[rVV10] W4S3Se5 [P3m1, trigonal], +2.4% biaxial strain in the (0001) plane: energy relative to the unstrained cell = 15.96 meV/atom, mean in-plane stress, positive in tension = 5.056 GPa